Calculated properties

With r2SCAN, we obtain for a (001)-oriented surface of yttrium rhenium silicide YRe4Si2 (space group P4_2/mnm, no. 136) (film 4.1 angstroms in thickness) an E_surf of 2.94 J m-2.